Simulation summary

ScAgOSe (P4/nmm) was studied in HSE06, where its calculated energy band gap equals 2.1 eV. Within TPSSh, SrO2 (Pnma, No. 62) (+1.6% equibiaxial strain in (001)) is found to have a calculated energy band gap of 4.1 eV. Within r²SCAN, AlSe (I4/mmm, No. 139) is found to have a calculated energy band gap of 0.5 eV. Within HSE06, YGe2 (I4_1/amd, No. 141) (-2% equibiaxial strain in (001)) is found to have a calculated energy band gap of 0.0 eV. When unstrained YGe2 (Cc (tetragonal), I41/amd) is measured, the band gap is 0 eV (a metal, no gap). Mn2La2CGe2 (C2/m, No. 12) was studied in PBEsol+DMFT, where its calculated energy band gap equals 0.0 eV. In2Ga4SeS5 (Cm) (+5.4% shear strain between [010] and [100]) was studied in PBEsol+D3(BJ), where its calculated energy band gap equals 0.9 eV. BaSrCuAsO (Pm) (Pm order with 64% unlike pairs) was studied in HSE06 (remark: doubtful: a label or description may not fit the structure that was computed), where its calculated energy band gap equals 1.3 eV. Within HSE06, Al4GeSb2Se (I-42m) (on the lattice of Ga4GeSb2Se) is found to have a calculated energy band gap of 1.4 eV.